Calculated properties

When the complex formed by substitutional B and substitutional Zn in diamond cubic Si (net spin 1 μB at charge 0 and 0 μB at charge -1) is calculated with DD-r2SCAN (remark: the spin is unsure; the carrier changes its orbital on the way; from an extrapolated curve; such barriers missed their lab check, and real ones can be far lower), the E_b,n (classical, CC diagram, q = 0 before capture) is 0.99 eV, the Marcus-theory energy barrier to electron capture, initial charge 0 is 1.55 eV and the non-radiative hole-capture barrier by Marcus theory, starting from charge state -1 is 0.03 eV.
When Os at the Hf position in monoclinic HfO2 (space group P21/c, no. 14) (net spin 0 μB at charge -2 and 1 μB at charge -3) is calculated with r²SCAN (remark: a lower electronic state was found; one charge is never the lowest (negative U); one vibration describes it poorly; the carrier changes its orbital on the way; such barriers missed their lab check, and real ones can be far lower), the E_b,n (classical, CC diagram, q = -2 before capture) is 1.63 eV.
When Te at the O position in monoclinic ZrO2 (space group P21/c, no. 14) (on the O site with 3 Zr neighbours at a mean 2.09 Å, net spin 0 μB at charge 0 and 1 μB at charge -1) is calculated with DD-r2SCAN (remark: from an extrapolated curve; such barriers missed their lab check, and real ones can be far lower), the E_b,n (classical, CC diagram, q = 0 before capture) is 0.00 eV and the Marcus-theory energy barrier to electron capture, initial charge 0 is 0.01 eV.
We ran r²SCAN on Au at the Ga position in wurtzite GaN (space group P63mc, no. 186) (net spin 3 μB at charge +1 and 2 μB at charge 0) (remark: from an extrapolated curve; such barriers missed their lab check, and real ones can be far lower) and found that its E_b,n (classical, CC diagram, q = +1 before capture) is 1.67 eV and its height of the crossing point above the initial-state minimum in the configuration coordinate diagram, hole capture at q = 0 is 0.00 eV.
When C on O's site in α-quartz SiO2 (space group P3221) (net spin 1 μB at charge +1 and 2 μB at charge 0, in a metastable form at charge 0) is calculated with r²SCAN (remark: one charge is never the lowest (negative U); one vibration describes it poorly; such barriers missed their lab check, and real ones can be far lower), the height of the crossing point above the initial-state minimum in the configuration coordinate diagram, hole capture at q = 0 is 1.16 eV.
We ran HISS on C at the N position in beta-Si3N4 (space group P63/m, no. 176) (on the N site with 3 Si neighbours at a mean 1.74 Å, net spin 1 μB at charge 0 and 0 μB at charge -1, in a metastable form at charge 0) (remark: from an extrapolated curve; such barriers missed their lab check, and real ones can be far lower) and found that its height of the crossing point above the initial-state minimum in the configuration coordinate diagram, hole capture at q = -1 is 0.94 eV.
We ran HSE06 on interstitial Ta in 4H-SiC (space group P63mc) (net spin 0 μB at charge +3 and 1 μB at charge +2) (remark: from an extrapolated curve; such barriers missed their lab check, and real ones can be far lower) and found that its E_b,n (classical, CC diagram, q = +3 before capture) is 1.54 eV.
We ran HISS on the complex formed by an O vacancy and an O vacancy in monoclinic Ga2O3 (on the O site with 3 Ga neighbours at a mean 1.91 Å and the O site with 3 Ga neighbours at a mean 1.87 Å, net spin 1 μB at charge +3 and 0 μB at charge +2, in a metastable form at charge +3) (remark: one charge is never the lowest (negative U); the pair isn't bound at some charges; such barriers missed their lab check, and real ones can be far lower) and found that its E_b,n (classical, CC diagram, q = +3 before capture) is 0.87 eV and its Marcus-theory energy barrier to electron capture, initial charge +3 is 0.86 eV.